Computed values

In2AlSb3 (Cm) | PBEsol | a: 6.420 angstrom | b: 5.746 angstrom | lattice parameter c: 8.490 angstrom | density: 6.772 g/cm³ | average nearest-neighbour interatomic distance: 2.888 angstrom | angle between the a and c axes of the conventional cell: 103.1 °
(001) CuMn4S8 surface (F-43m, #216), 13.8 Å film | HSE06 (remark: not the ground state; doubtful: it includes the strain energy of another functional's geometry) | surface energy per unit area: 0.24 J/m2
BaIrNiAs2 (I-4m2), (100) surface, 6.0 Å film | PBEsol+DMFT | max. long-lived d moment (PM state): 0.060 μ_B | max. d-shell μ_inst: 0.989 μ_B | ratio of the quasiparticle effective mass to the band mass: 1.153
TiAl3-type InPd3 (I4/mmm, #139), zirconium substituting for indium (Zr_In), 1 in 8 | r²SCAN | a: 4.102 angstrom | lattice parameter c: 7.612 angstrom | ⟨d⟩ from the doped site to its 12 NNs: 2.812 angstrom | volumetric strain based on volume per atom: 0.205 %
Sr2CdO3 (P-3m1), (10-10) surface, 12.3 Å film | r²SCAN+D4 | calculated band gap: 1.84 eV
AsAuBi (P213, #198), neutral bismuth interstitial (Bi_i), 24-atom cell, from the pure elements | OFR2 (remark: doubtful: it includes the strain energy of another functional's geometry) | E_f: 2.21 eV
GaIn5Y6 (C2/m, #12) | r²SCAN+SOC | density of states within about 0.4 eV of the Fermi energy: 0.526 states/eV per atom
L21 Co2GaMn, tin substituting for gallium (Sn_Ga), 1 in 8 | r²SCAN | density of states within about 0.4 eV of the Fermi energy: 0.764 states/eV per atom | electron spin polarization in an energy window around EF: 5.51 % | net spin magnetization integrated over the cell: 36.14 μ_B | largest on-site spin moment: 3.118 μ_B
As3Ti4 (I-43d, #220), neutral vacancy on the titanium sublattice (V_Ti), 28-atom cell | PBEsol | density of states within about 0.4 eV of the Fermi energy: 0.727 states/eV per atom
C3Hf4S (P63/mmc, #194) | r²SCAN | density of states within about 0.4 eV of the Fermi energy: 0.266 states/eV per atom
Cl6LaRb3 (R-3, #148), selenium substituting for chlorine (Se_Cl), 1 in 18 | PBEsol | net spin magnetization integrated over the cell: 1 μ_B | largest on-site spin moment: 0.674 μ_B
A15 Nb3Si, hafnium substituting for niobium (Hf_Nb), 1 in 24 | PBEsol | density of states within about 0.4 eV of the Fermi energy: 1.070 states/eV per atom
AlAsGa2Te3 (Cm, #8) | rSCAN (remark: doubtful: it includes the strain energy of another functional's geometry) | heat of formation: -0.46 eV/atom
two-layer pseudowollastonite (CaO3Si) (C2/c, #15), lutetium substituting for calcium (Lu_Ca) (site 2 of 2), 1 in 6 | HSE06 | energy of substitution: 2.15 eV
AgAl4Co2Cu (C222, #21) | PBEsol | volume per atom: 12.9 Å^3/atom
AlBa (R-3m, #166), gallium substituting for aluminum (Ga_Al), 1 in 14 | HSE06 (remark: doubtful) | calculated widest gap in the density of states around EF: 0.306 eV | calculated E_gap (HOMO-LUMO): 0.306 eV